We ran MACE-MPA-0 (machine-learned potential) on BiInBa2O6 (space group R-3) (remark: without LO-TO splitting) and found that its maximum zone-center phonon frequency (no LO-TO splitting) is 634 cm⁻¹.